First-principles data

PBEsol predicts that LiGaSe₂ in R3m, #160 (remark: doubtful: it includes the strain energy of another functional's geometry) has an E_form of -0.77 eV/atom.
PET-MAD-S 1.6 (machine-learned potential) gives ZrSc5VTe2 in Amm2 an E_form of -0.63 eV/atom.
PET-OMAD-S (machine-learned potential) gives BiNbTe₄ in Pmn2₁, #31 an E_form of -0.20 eV/atom.
LDA predicts that WMoP2As2 in Cm (remark: doubtful: it includes the strain energy of another functional's geometry) has an E_form of -0.35 eV/atom.